In₂O₃ in the amorphous state, O atom (bonded to 4 In; 3.28 Å from the defect) at an O vacancy (charge 0; the missing O was bonded to 4 In; nearest metals In at 1.8 Å, In at 1.9 Å, In at 2.2 Å, In at 2.9 Å and In at 3.5 Å)
functional: r2SCAN meta-GGA
remark: not checked against measurements; a learned potential made the glass; it may ionize in a larger cell; with the core hole its sign may differ
ΔEB(O 1s, initial state) with respect to the pristine-film O average: 0.27 eV
initial-state chemical shift of the O 1s XPS binding energy from the same atom's defect-free value: 0.04 eV

amorphous In-Ga-Zn-O (In:Ga:Zn = 2:1:2), O atom (bonded to 3 In; 3.52 Å from the defect) at an O vacancy (charge 0; the missing O was bonded to 2 In and 1 Ga; nearest metals In at 1.5 Å, In at 2.0 Å, Ga at 2.1 Å, Ga at 3.2 Å and Zn at 3.4 Å)
functional: r2SCAN meta-GGA
remark: not checked against measurements; a learned potential made the glass; with the core hole its sign may differ
ΔEB(O 1s, initial state) with respect to the pristine-film O average: -0.38 eV
initial-state chemical shift of the O 1s XPS binding energy from the same atom's defect-free value: -0.06 eV

amorphous In-Ga-Zn-O (In:Ga:Zn = 3:2:1), O atom (bonded to 2 In and 1 Ga; 2.06 Å from the defect) at an O vacancy with one H 2.0 Å away (charge -1; as H on metal; the missing O was bonded to 3 In and 1 Ga; the metals nearest to the vacant site are Ga at 1.8 Å, In at 1.8 Å, In at 2.2 Å, In at 2.4 Å and Ga at 3.8 Å)
functional: r2SCAN meta-GGA
remark: not checked against measurements; a learned potential made the glass; it may ionize in a larger cell; metals trap two of the electrons, and in HSE06 such forms are almost never as stable as charge +1; without the cell's charged background, about 0.2 eV higher per unit of positive charge; with the core hole its sign may differ
ΔEB(O 1s, initial state) with respect to the pristine-film O average: 0.44 eV
initial-state chemical shift of the O 1s XPS binding energy from the same atom's defect-free value: 0.32 eV

amorphous In-Ga-Zn-O (In:Ga:Zn = 5:1:6), O atom (bonded to 3 In and 1 Ga; 2.61 Å from the defect) at an O vacancy holding one H (charge -1; as H on metal; the missing O was bonded to 2 In and 1 Ga; nearest metals Ga at 1.6 Å, In at 1.7 Å, In at 2.4 Å, Zn at 3.3 Å and Zn at 3.7 Å)
functional: r2SCAN meta-GGA
remark: not checked against measurements; a learned potential made the glass; it may ionize in a larger cell; metals trap two of the electrons, and in HSE06 such forms are almost never as stable as charge +1; without the cell's charged background, about 0.2 eV higher per unit of positive charge; with the core hole its sign may differ
ΔEB(O 1s, initial state) with respect to the pristine-film O average: -0.34 eV
initial-state chemical shift of the O 1s XPS binding energy from the same atom's defect-free value: -0.03 eV

amorphous In-Ga-Zn oxide (In:Ga:Zn = 3:1:2), O atom (bonded to 1 In, 1 Ga and 1 Zn; to 1 In, 2 Ga and 1 Zn without the defect; 2.06 Å from the defect) at an O vacancy (charge +2; the missing O was bonded to 1 In, 1 Ga and 1 Zn; nearest metals Zn at 1.8 Å, Ga at 2.0 Å, In at 2.6 Å, In at 3.3 Å and In at 3.4 Å)
functional: r2SCAN meta-GGA
remark: not checked against measurements; a learned potential made the glass; the structure isn't a minimum in HSE06; without the cell's charged background, about 0.2 eV higher per unit of positive charge; with the core hole its sign may differ
ΔEB(O 1s, initial state) with respect to the pristine-film O average: 0.05 eV
initial-state chemical shift of the O 1s XPS binding energy from the same atom's defect-free value: 0.17 eV

amorphous gallium-zinc oxide (1:5 Ga:Zn), O atom (bonded to 4 Zn; 3.17 Å from the defect) at interstitial H (charge -1; as H on metal; nearest metals Zn at 1.7 Å, Zn at 1.8 Å, Zn at 2.9 Å, Zn at 3.0 Å and Ga at 3.1 Å)
functional: r2SCAN meta-GGA
remark: not checked against measurements; a learned potential made the glass; usually not the lowest form at this charge; without the cell's charged background, about 0.2 eV higher per unit of positive charge; with the core hole its sign may differ
ΔEB(O 1s, initial state) with respect to the pristine-film O average: 0.06 eV
initial-state chemical shift of the O 1s XPS binding energy from the same atom's defect-free value: 0.10 eV

amorphous InGaZnO4 (cooled at 3 K/ps), O atom (bonded to 1 In and 2 Ga; 2.98 Å from the defect) at an O vacancy with one H 2.1 Å away (charge -1; as H on metal; the missing O was bonded to 2 In, 1 Ga and 1 Zn; the metals nearest to the vacant site are In at 1.3 Å, In at 2.1 Å, Ga at 2.3 Å, Zn at 2.7 Å and Ga at 3.4 Å)
functional: r2SCAN meta-GGA
remark: not checked against measurements; a learned potential made the glass; metals trap two of the electrons, and in HSE06 such forms are almost never as stable as charge +1; without the cell's charged background, about 0.2 eV higher per unit of positive charge; with the core hole its sign may differ
ΔEB(O 1s, initial state) with respect to the pristine-film O average: 0.36 eV
initial-state chemical shift of the O 1s XPS binding energy from the same atom's defect-free value: 0.16 eV

amorphous In-Ga-Zn oxide (In:Ga:Zn = 1:2:1), O atom (bonded to 1 In, 1 Ga and 1 Zn; to 1 In, 1 Ga and 2 Zn without the defect; 2.11 Å from the defect) at an O vacancy (charge +2; the missing O was bonded to 2 In, 1 Ga and 1 Zn; nearest metals Ga at 2.1 Å, In at 2.3 Å, Zn at 2.6 Å, In at 3.1 Å and Zn at 3.3 Å)
functional: r2SCAN meta-GGA
remark: not checked against measurements; a learned potential made the glass; without the cell's charged background, about 0.2 eV higher per unit of positive charge; with the core hole its sign may differ
ΔEB(O 1s, initial state) with respect to the pristine-film O average: 0.53 eV
initial-state chemical shift of the O 1s XPS binding energy from the same atom's defect-free value: 0.51 eV